{"compound": "KLiTe", "space_group": "P-6m2", "method": "PBEsol", "elastic modulus C33 [GPa]": 30.16, "elastic modulus C44 [GPa]": 8.36, "Voigt-Reuss-Hill Poisson ratio ν_VRH": 0.238, "polycrystalline longitudinal elastic wave velocity vl [km s⁻¹]": 3.394, "transverse wave speed cT in a polycrystalline solid [km s⁻¹]": 1.991, "elastic-constant Debye temperature TD [K]": 209.2}
{"compound": "Cl3 Cs1 Sn1", "space_group": "I4/mcm, tetragonal", "system": "fixed CsSnBr3 cell", "method": "r²SCAN", "min. optical phonon freq. at Γ (imag. as negative) [cm⁻¹]": -147.8}
{"compound": "Ag2 Al1 B1 S4", "space_group": "I-4, tetragonal", "method": "LDA", "remark": "doubtful: it includes the strain energy of another functional's geometry", "formation energy from the elements [eV atom⁻¹]": -0.58}
{"compound": "Mo3 Nb2 Ti1", "space_group": "Cmm2, orthorhombic", "method": "PBEsol", "min. optical phonon freq. at Γ (imag. as negative) [cm⁻¹]": 65.14}